Relaxed structures from a DFT study of Ca on Ga's site in GaAs (F-43m)

They can include metastable forms, forms that only their symmetry keeps from distorting, and reference structures, such as a clean host or a free molecule. Many lattices were held, and may come from another functional. Learned potentials proposed many of the starting structures, and made any amorphous part.

A supercell with the defect (108 As, 1 Ca and 107 Ga atoms, charge -1), relaxed in r2SCAN:
216
Lattice="0 0 -17.0037 17.0042 0 0 0 -17.0043 0" pbc="T T T"
Ga 2.879 -14.126 -16.973
Ga 14.123 -2.881 -16.972
Ca 0.005 -0.012 -16.99
As 7.084 -15.587 -15.587
As 12.761 -15.588 -15.588
As 9.918 -12.751 -15.585
As 15.588 -12.76 -15.588
As 4.297 -12.706 -15.585
As 1.417 -9.919 -15.587
As 7.098 -9.906 -15.58
As 12.751 -9.918 -15.585
As 4.253 -7.086 -15.585
As 9.905 -7.099 -15.58
As 15.587 -7.084 -15.587
As 7.086 -4.253 -15.585
As 12.704 -4.299 -15.585
As 1.415 -4.242 -15.589
As 4.242 -1.416 -15.589
As 9.919 -1.417 -15.587
As 1.576 -15.426 -15.429
As 15.421 -1.58 -15.425
Ga 5.672 -14.166 -14.166
Ga 11.341 -14.176 -14.176
Ga 2.838 -11.332 -14.166
Ga 8.505 -11.337 -14.166
Ga 14.176 -11.341 -14.176
Ga 0 -8.502 -14.169
Ga 5.668 -8.5 -14.166
Ga 11.336 -8.505 -14.166
Ga 2.828 -5.662 -14.176
Ga 8.499 -5.668 -14.167
Ga 14.166 -5.672 -14.165
Ga 5.662 -2.827 -14.176
Ga 11.331 -2.838 -14.166
Ga 8.502 0 -14.169
Ga 2.878 -16.971 -14.127
Ga 0.033 -14.125 -14.126
Ga 16.971 -2.879 -14.125
Ga 14.124 -0.031 -14.124
As 9.917 -15.585 -12.751
As 15.587 -15.587 -12.762
As 12.755 -12.755 -12.755
As 9.92 -9.92 -12.75
As 15.585 -9.918 -12.751
As 1.419 -7.086 -12.751
As 7.084 -7.084 -12.75
As 4.249 -4.248 -12.755
As 1.415 -1.415 -12.762
As 7.086 -1.418 -12.751
As 4.298 -15.585 -12.706
As 1.419 -12.706 -12.706
As 7.088 -12.749 -12.749
As 4.254 -9.915 -12.749
As 12.749 -7.088 -12.749
As 9.915 -4.254 -12.749
As 15.585 -4.299 -12.705
As 12.704 -1.419 -12.705
Ga 2.838 -14.166 -11.332
Ga 8.504 -14.167 -11.336
Ga 14.176 -14.176 -11.341
Ga 0.001 -11.309 -11.308
Ga 5.669 -11.335 -11.334
Ga 11.339 -11.339 -11.338
Ga 2.837 -8.499 -11.336
Ga 8.502 -8.502 -11.335
Ga 14.167 -8.505 -11.335
Ga -0.001 -5.697 -11.307
Ga 5.665 -5.665 -11.339
Ga 11.335 -5.669 -11.334
Ga 2.827 -2.827 -11.342
Ga 8.499 -2.837 -11.336
Ga 14.166 -2.838 -11.332
Ga -0.001 0.001 -11.343
Ga 5.696 0.001 -11.308
Ga 11.308 -0.001 -11.307
As 1.416 -15.587 -9.92
As 7.098 -15.581 -9.906
As 12.751 -15.585 -9.918
As 9.92 -12.751 -9.919
As 15.585 -12.751 -9.917
As 4.254 -12.749 -9.916
As 1.423 -9.906 -9.906
As 7.086 -9.918 -9.918
As 12.751 -9.92 -9.919
As 4.253 -7.084 -9.92
As 9.918 -7.086 -9.918
As 15.581 -7.099 -9.905
As 1.418 -4.253 -9.918
As 7.084 -4.253 -9.92
As 12.749 -4.255 -9.916
As 4.252 -1.418 -9.918
As 9.905 -1.423 -9.906
As 15.587 -1.417 -9.92
Ga 0 -14.169 -8.501
Ga 5.668 -14.167 -8.5
Ga 11.337 -14.167 -8.503
Ga 2.837 -11.337 -8.499
Ga 8.502 -11.336 -8.502
Ga 14.167 -11.337 -8.503
Ga 0 -8.503 -8.501
Ga 5.668 -8.502 -8.502
Ga 11.336 -8.502 -8.502
Ga 2.837 -5.668 -8.505
Ga 8.502 -5.668 -8.502
Ga 14.167 -5.668 -8.499
Ga 0 -2.835 -8.502
Ga 5.668 -2.837 -8.505
Ga 11.336 -2.837 -8.5
Ga 2.835 0.001 -8.502
Ga 8.503 0.001 -8.501
Ga 14.169 0 -8.502
As 4.253 -15.585 -7.087
As 9.907 -15.581 -7.097
As 15.587 -15.588 -7.084
As 1.419 -12.751 -7.086
As 7.084 -12.751 -7.084
As 12.75 -12.75 -7.088
As 4.254 -9.92 -7.084
As 9.918 -9.918 -7.086
As 15.581 -9.907 -7.097
As 1.423 -7.098 -7.099
As 7.086 -7.086 -7.086
As 12.751 -7.085 -7.084
As 4.255 -4.254 -7.089
As 9.92 -4.253 -7.084
As 15.585 -4.253 -7.087
As 1.417 -1.417 -7.085
As 7.098 -1.423 -7.099
As 12.751 -1.419 -7.087
Ga 2.828 -14.176 -5.663
Ga 8.501 -14.167 -5.667
Ga 14.167 -14.167 -5.671
Ga 0 -11.31 -5.694
Ga 5.666 -11.339 -5.665
Ga 11.335 -11.336 -5.669
Ga 2.838 -8.505 -5.668
Ga 8.502 -8.502 -5.669
Ga 14.167 -8.501 -5.668
Ga 0 -5.697 -5.696
Ga 5.669 -5.669 -5.67
Ga 11.338 -5.666 -5.666
Ga 2.838 -2.838 -5.673
Ga 8.505 -2.837 -5.668
Ga 14.176 -2.828 -5.663
Ga 0.001 -0.001 -5.66
Ga 5.697 0 -5.696
Ga 11.31 0 -5.694
As 7.087 -15.585 -4.253
As 12.708 -15.585 -4.296
As 9.916 -12.75 -4.254
As 15.585 -12.709 -4.296
As 1.419 -9.917 -4.253
As 7.084 -9.92 -4.254
As 12.75 -9.916 -4.254
As 4.255 -7.088 -4.255
As 9.92 -7.085 -4.254
As 15.585 -7.087 -4.253
As 1.419 -4.298 -4.299
As 7.088 -4.255 -4.255
As 4.298 -1.419 -4.299
As 9.918 -1.419 -4.253
As 1.417 -15.588 -4.244
As 4.249 -12.755 -4.25
As 12.754 -4.249 -4.25
As 15.588 -1.417 -4.243
Ga 14.129 -16.972 -2.876
Ga 16.972 -14.13 -2.876
Ga 0.032 -2.88 -2.879
Ga 2.879 -0.033 -2.88
Ga 5.663 -14.176 -2.828
Ga 11.333 -14.167 -2.837
Ga 2.829 -11.341 -2.828
Ga 8.501 -11.337 -2.837
Ga 14.167 -11.333 -2.837
Ga 0 -8.503 -2.835
Ga 5.669 -8.504 -2.837
Ga 11.337 -8.501 -2.837
Ga 2.839 -5.672 -2.838
Ga 8.504 -5.668 -2.837
Ga 14.176 -5.663 -2.828
Ga 5.672 -2.838 -2.838
Ga 11.341 -2.829 -2.828
Ga 8.503 0 -2.835
As 15.435 -15.436 -1.57
As 1.575 -1.576 -1.58
As 4.243 -15.588 -1.417
As 9.92 -15.588 -1.417
As 1.416 -12.761 -1.417
As 7.087 -12.751 -1.419
As 12.709 -12.709 -1.419
As 4.253 -9.917 -1.419
As 9.907 -9.907 -1.423
As 15.588 -9.92 -1.417
As 1.417 -7.084 -1.417
As 7.099 -7.099 -1.423
As 12.751 -7.087 -1.419
As 4.299 -4.299 -1.419
As 9.917 -4.253 -1.419
As 15.588 -4.244 -1.416
As 7.084 -1.417 -1.418
As 12.76 -1.417 -1.417
Ga 8.502 -14.169 0
Ga 14.129 -14.13 -0.033
Ga 0.001 -11.344 0
Ga 5.696 -11.309 0.001
Ga 11.31 -11.31 -0.001
Ga 2.835 -8.502 0
Ga 8.503 -8.503 0
Ga 14.169 -8.503 0
Ga 0 -5.661 0
Ga 5.696 -5.696 0
Ga 11.308 -5.697 0
Ga 2.878 -2.879 -0.035
Ga 8.502 -2.835 0
Ga 5.661 0 -0.001
Ga 11.344 -0.001 0.001
